Computed values

Pb₂CdSe₂Te (space group P3m1, No. 156)
functional: BEEF-vdW
minimum optical phonon frequency ω_min at the Γ point (imaginary modes negative): 26.45 1/cm